{"formula": "monoclinic GaAl5P4As2", "sg": "Cm, monoclinic", "xc": "GFN1-xTB (tight binding)", "min. optical phonon freq. at Γ (imag. as negative) [cm-1]": 59.31}
{"formula": "TiCu3", "sg": "Pm-3m", "case": "on the lattice of TiPd3", "xc": "HISS", "density of electronic states g(E) within roughly 0.2 eV on either side of the Fermi level [states/eV per atom]": 0.486, "DOS spin polarization near E_F [%]": 31.01, "maximum local spin moment [μB]": 1.694}